Calculated properties

According to r2SCAN+SOC, Ga4AlAs2P2Sb [Cm] (remark: doubtful: it includes the strain energy of another functional's geometry) has a mixing enthalpy with respect to Cm Ga4AlAs4Sb and Cm Ga4AlP4Sb of 1.661 meV per atom.